Computed values

* gas-phase dissociative electron attachment e⁻ + SnMe3(GeH3) → SnMe3⁻ + GeH3: PBE0-D3(BJ)//ωB97X-D3(BJ) (remark: not checked against measurements) thermochemical reaction threshold ΔE(0 K) 1.29 eV